First-principles data

- In-Ga-O in the amorphous phase (In:Ga at. ratio 1:1), O atom (bonded to 1 In and 3 Ga; 2.39 Å from the defect) at an O vacancy holding one H (charge +1; as H on metal; the missing O was bonded to 2 In and 2 Ga; nearest metals In at 2.2 Å, Ga at 2.4 Å, Ga at 2.4 Å, In at 2.8 Å and Ga at 3.4 Å): LAK on r²SCAN geometries (remark: such values missed their lab check; a learned potential made the glass; the sign means little, as η is near 1) quadrupole coupling C_Q of ¹⁷O 4.40 MHz
- amorphous HfO2 with 6.7 OH per nm², reaction O-H* + SiMe3Cl → O-SiMe3* + HCl (SiMe3Cl = chlorotrimethylsilane), 1.19 nm² cell: r²SCAN+rVV10 (remark: one patch of a glass that a learned potential made) length of the new Si-O bond in the product 1.64 Å
- a-In2O3, O atom (bonded to 4 In; 3.55 Å from the defect) at an O vacancy holding one H (charge +1; as H on metal; the missing O was bonded to 3 In; nearest metals In at 2.0 Å, In at 2.2 Å, In at 2.5 Å, In at 3.2 Å and In at 3.7 Å): LAK on r²SCAN geometries (remark: such values missed their lab check; a learned potential made the glass) quadrupole coupling C_Q of ¹⁷O 2.28 MHz
- polar orthorhombic HfO2 (S.G. 29, Pca21), 3.12% O site vacancies, uncompensated, single-domain (111)-oriented film, 0% biaxial strain, Hf32O62 supercell, axis 1 along the long axis, axis 3 along the polarization referenced to fluorite: PBEsol (remark: not checked against measurements) piezoelectric constant e33 -1.59 C/m², piezoelectric constant e31 -1.36 C/m², piezoelectric constant e32 -1.37 C/m², piezoelectric constant e15 -0.18 C/m², piezoelectric constant e24 0.70 C/m²
- gas-phase reaction MoOCl4 + cyclo[OSiH2OSiH2OSiH2] → MoO(OSiH2OSiH2OSiH2Cl)Cl3, second reactant: a molecular model of a siloxane ring of three Si; surface modeled: silica: transition-state theory with Eckart tunneling on ωB97M-V//ωB97X-D3(BJ) (remark: not checked against measurements) log10 of the reaction probability per collision (100 °C, high-pressure limit) -14.8, log10 of the reaction probability per collision (200 °C, high-pressure limit) -12.9, log10 of the reaction probability per collision (300 °C, high-pressure limit) -11.6, log10 of the reaction probability per collision (400 °C, high-pressure limit) -10.6
- B-tantalum pentoxide, Y on the Ta site: HSE06 distance from the Y atom to its nearest neighbour, O (charge 0) 2.08 Å, displacement of the Y atom from the lattice site (charge 0) 0.34 Å, distance from the Y atom to its nearest neighbour, O (charge -1) 2.11 Å, displacement of the Y atom from the lattice site (charge -1) 0.16 Å, distance from the Y atom to its nearest neighbour, O (charge -2) 2.09 Å, displacement of the Y atom from the lattice site (charge -2) 0.09 Å
- amorphous In-Ga-Zn oxide (In:Ga:Zn = 1:2:1), In atom (with a share of the trapped electrons; neighbours O at 2.12, 2.12, 2.17 and 2.31 Å; nearest metal Ga at 2.56 Å; 1.72 Å from the defect) at an O vacancy (charge 0; the missing O was bonded to 1 In, 2 Ga and 1 Zn; nearest metals Ga at 1.6 Å, In at 1.7 Å, Ga at 2.1 Å, Zn at 2.5 Å and Zn at 3.6 Å): LAK on r²SCAN geometries (remark: such values missed their lab check, which had only other elements; a learned potential made the glass) quadrupole coupling C_Q of ¹¹⁵In -225 MHz, field-gradient asymmetry η 0.78
- an isolated pair of neutral Ti and Br atoms, lowest electronic state found, classical scattering by the repulsive part of the potential, Br striking Ti at rest, by laboratory energy: scalar-relativistic r²SCAN (remark: not checked against measurements) nuclear stopping cross section (at 267 eV) 504 eV Å², nuclear stopping cross section (at 801 eV) 911 eV Å², nuclear stopping cross section (at 2669 eV) 1510 eV Å², nuclear stopping cross section (at 8008 eV) 2230 eV Å²
- a-SiBCN (8 at.% H, Si28B24N54C8H10 supercell), one He atom, lowest-energy interstitial site of one cell, centre 3.08 Å from the nearest pristine host atom, shortest contact with the host He···H 3.08 Å: r²SCAN on r²SCAN+rVV10 geometries (remark: not checked against measurements; the glass is a bond-switching model) solution energy (from the free gas, negative if bound) 0.00 eV
- gas-phase reaction GeEt4 + HF → GeEt3F + C2H6: transition-state theory on ωB97M(2)//PBE0-D3(BJ) (remark: not checked against measurements; the barrier from the reactants' complex may be much higher) log10 of the rate per molecule in s⁻¹ under 100 Pa of the co-reactant (200 °C) -13.4, log10 of the rate per molecule in s⁻¹ under 100 Pa of the co-reactant (300 °C) -10.5, log10 of the rate per molecule in s⁻¹ under 100 Pa of the co-reactant (400 °C) -8.4
- gas-phase dissociative ionization e⁻ + Ir(Me-amd)(CO)2 → Ir(Me-amd)(CO)⁺ + CO + 2 e⁻, Me-amd: N,N'-dimethylacetamidinato: r²SCAN-D4//ωB97X-D3(BJ) (remark: not checked against measurements) thermochemical threshold energy at 0 K 9.79 eV
- beta-gallium oxide, Te on the O site, 3-coordinate O site, mean O–Ga bond length 1.91 Å, spin-only moments 0 μB (charge +2) and 1 μB (charge +1): HISS + one-dimensional multiphonon theory with HSE06 coupling (remark: a lower electronic state was found; one charge is never the lowest (negative U); one vibration describes it poorly; from an extrapolated curve; other routes probably dominate; such values missed their lab check badly, and real capture can be far faster) direct multiphonon capture cross-section at 300 K (electron capture at charge +2) 1.3e-15 cm²
- cubic germanium in Fd-3m, cubic, relaxed shear on the (111) plane in the [11-2] direction at a fixed hydrostatic pressure of −2 GPa, stress and strain measured from equilibrium at that pressure: PBEsol true shear stress (at 1.4% shear strain) 0.54 GPa, true shear stress (at 3.5% shear strain) 1.30 GPa, true shear stress (at 7% shear strain) 2.46 GPa, true shear stress (at 10.5% shear strain) 3.43 GPa, true shear stress (at 14% shear strain) 4.07 GPa, true shear stress (at 17.5% shear strain) 4.49 GPa
- orthorhombic intermetallic LuZn2 in Imma, orthorhombic, r2SCAN-relaxed structure, a < b < c: LAK mean Fermi velocity 6.63 ×10⁵ m/s
- gaseous Ga(OAc)3⁻, doublet, rearranged, anion of: tris(acetato)gallium: ωB97X-D3(BJ) zero-point energy 4.176 eV
- alpha-silicon nitride in P31c, trigonal, Al interstitial defect: HSE06 (remark: a lower state may be missing; the guest may have taken a host atom's site; a charge may not be stable; the host's gap may be too narrow; this method missed its lab check) transition level above valence band (-1/-2) 4.77 eV, transition level below conduction band (-1/-2) 1.36 eV